Cu(100), with half a layer of Cl in fourfold hollows (c(2×2)), reaction Ru(tmm)(CO)3 → C7H5O3Ru* + H* (by C-H scission, on the surface's metal atoms; Ru(tmm)(CO)3 = tricarbonyl(trimethylenemethane)ruthenium), 1.01 nm² cell, gas at 10 Pa by transition-state theory on r2SCAN+rVV10 (remark: this method missed its lab check on sticking probabilities; a higher saddle may lie on the way; with estimated vibrations) => log10 of the attempt frequency for reaction from the adsorbed state in s⁻¹ at 250 °C 12.2, base-10 logarithm of the unimolecular rate constant from the adsorbed state in s⁻¹ at 250 °C -13.7
O-covered TiN(111) (1 ML O in the sites the next N layer would occupy), 1/3 of the O carrying H, reaction O-H* + Ru(cymene)(chd) → O-Ru(cymene)(chd·H)* (Ru(cymene)(chd) = (1,3-cyclohexadiene)(p-cymene)ruthenium), surface cell area 0.93 nm² by optB88-vdW//r2SCAN+rVV10 (remark: r2SCAN+rVV10 missed its lab check on barriers; a higher saddle may lie on the way; crowded by its periodic images) => ETS − EIS, with the adsorbed state as initial state (IS) 1.18 eV, transition-state level, with the zero of energy at the separated reactants -0.35 eV
methyl-terminated amorphous SiO2 with residual OH (2.8 Si-CH3 and 1.4 OH per nm²), a model of SiOCH, reaction C4H11O3Si* + H2 → Si(nBu)(OH)3 + H* at a full inhibitor layer of butyltrihydroxysilane (bound by Si(nBu)(OH)3 → SiC4H11O3* + H*; 2.8 per nm²), surface cell area 1.45 nm² by r2SCAN+rVV10 (remark: this method missed its lab check on layers' densities and losses; one patch of a glass that a learned potential made; the slab may have a lower form) => ETS − EIS, with the adsorbed state as initial state (IS) 2.62 eV, transition-state level, with the zero of energy at the separated reactants 2.52 eV, energy change of reaction from isolated reactants to adsorbed products 1.43 eV, overall reaction energy, separated reactants to separated products 2.42 eV, energy required to desorb the gaseous product 0.99 eV
OH-terminated amorphous HfO2 (6.7 OH nm⁻²), reaction C8H11O2Si* + H2O → C8H12O3Si + H* at a full inhibitor layer of trimethoxy(phenyl)silane (bound by SiPh(OMe)3 + H* → SiC8H11O2* + CH4O; 2.5 per nm²), supercell area 1.19 nm², p_gas = 10 Pa by transition-state theory on r2SCAN+rVV10 (remark: this method missed its lab check on layers' densities and losses; a higher saddle may lie on the way; one patch of a glass that a learned potential made; with estimated vibrations) => log10 of the attempt frequency for reaction from the adsorbed state in s⁻¹ at 250 °C 15.3, base-10 logarithm of the unimolecular rate constant from the adsorbed state in s⁻¹ at 250 °C -0.4
clean Ru(0001) surface, reaction Hf(NMe2)4 → C8H23HfN4* + H* (by C-H scission; Hf(NMe2)4 = tetrakis(dimethylamido)hafnium) at a full inhibitor layer of diethyl disulfide (bound by Et2S2 → 2 C2H5S*; 2.5 per nm²), supercell area 1.57 nm², p_gas = 10 Pa by transition-state theory on rev-vdW-DF2//r2SCAN+rVV10 (remark: not checked against measurements; assumes that the H is carried off; the inhibitors move aside, over an unknown barrier; with estimated vibrations) => log10 of net reaction events per site per second at 150 °C, disregarding competing reactions -13.4, log10 of net reaction events per site per second at 250 °C, disregarding competing reactions -12.1, log10 of net reaction events per site per second at 350 °C, disregarding competing reactions -11.2
bare Mo(110), reaction [C4H9S]* + InCp → C5H5* + [C4H9S]In (InCp = (cyclopentadienyl)indium) at a full inhibitor layer of butanethiol (bound by BuSH → C4H9S* + ½ H2; 5.9 per nm²), less one molecule per cell,, 1.54 nm² cell, gas at 10 Pa by transition-state theory on r2SCAN+rVV10 (remark: not checked against measurements; from a constrained structure, not a true saddle; with estimated vibrations) => log10 of net reaction events per site per second at 150 °C, disregarding competing reactions -19.6, log10 of net reaction events per site per second at 250 °C, disregarding competing reactions -14.7, log10 of net reaction events per site per second at 350 °C, disregarding competing reactions -11.4
amorphous Al2O3 bearing 7.2 fluorine atoms per square nanometer, reaction F* + Hf(MeCp)2Me(OMe) → OMe* + Hf(MeCp)2MeF (Hf(MeCp)2Me(OMe) = methoxo(methyl)bis(methylcyclopentadienyl)hafnium), surface cell area 2.22 nm² by r2SCAN+rVV10 (remark: this method missed its lab check on barriers; a higher saddle may lie on the way; one patch of a glass that a learned potential made; the slab has a lower form) => ETS − EIS, with the adsorbed state as initial state (IS) 1.17 eV, transition-state level, with the zero of energy at the separated reactants -1.05 eV
amorphous Si3N4 with 4.3 NH2 and 4.3 NH per nm², reaction N-H* + Ru(EtCp)2 → N-Ru(EtCp)* + EtCpH (Ru(EtCp)2 = bis(ethylcyclopentadienyl)ruthenium) at a full inhibitor layer of 1,2-ethanedithiol (bound by ethanedithiol + NH2* → C2H5S2* + NH3; 3.4 per nm²), 1.16 nm² cell by optB88-vdW//r2SCAN+rVV10 (remark: not checked against measurements; an unconfirmed saddle; crowded by its periodic images; its edge-sharing tetrahedra may be unusually reactive; one patch of a glass that a learned potential made; the reference layer relaxed to a lower form; the slab has a lower form) => ETS − EIS, with the adsorbed state as initial state (IS) 3.18 eV
amorphous TiO2 with 4.1 OH per nm², carrying the product of O-H* + Mo(MeCp)(CO)2(NO) → O-Mo(CO)2(NO)* + MeCpH, reaction Mo(CO)2(NO)* + H2 → Mo(CO)(NO)(H2)* + CO, 1.46 nm² cell by r2SCAN+rVV10 (remark: one patch of a glass that a learned potential made) => interatomic distance across the newly formed Mo–H bond in the relaxed product 1.78 Å
bare W(110), reaction WF6 → WF5* + F* at a full inhibitor layer of aniline (bound by aniline → C6H6N* + ½ H2; 2.7 per nm²), 1.48 nm² cell by optB88-vdW//r2SCAN+rVV10 (remark: not checked against measurements; the inhibitors move aside, over an unknown barrier; the top may be a constrained point on the way into the layer) => transition-state level, with the zero of energy at the separated reactants -0.73 eV, ETS(inhibited) − ETS(uninhibited), each at its best site 0.92 eV
Si(100)-(2×1), with one H on each dimer atom, carrying the product of Si-H* + Ru(C6H6)(chd) → Si-Ru(C6H6)(chd·H)*, reaction Ru(C6H6)(chd·H)* + H2 → Ru(chd·H)(H2)* + C6H6 (with the co-reactant's H-H bond parted), 1.18 nm² cell, gas at 10 Pa by transition-state theory on ωB97M-V//r2SCAN+rVV10 (remark: not checked against measurements; a higher saddle may lie on the way; a lower path may exist; with estimated vibrations) => Arrhenius Ea of the reaction from the adsorbed state at 250 °C 1.17 eV, base-10 logarithm of the unimolecular rate constant from the adsorbed state in s⁻¹ at 250 °C 0.1, log10 of the reactive sticking probability at 250 °C -12.0
bare cubic TaN(100), distorted, reaction [C5H4N]* + MoO2Cl2 → Cl* + [C5H4N]MoO2Cl* at a full inhibitor layer of pyridine (bound by pyridine → C5H4N* + ½ H2; 5.2 per nm²), 1.54 nm² cell by rev-vdW-DF2//r2SCAN+rVV10 (remark: not checked against measurements; the ideal slab's distortion is peculiar to this cell; the reference layer relaxed to a lower form) => energy change of reaction from isolated reactants to adsorbed products 2.08 eV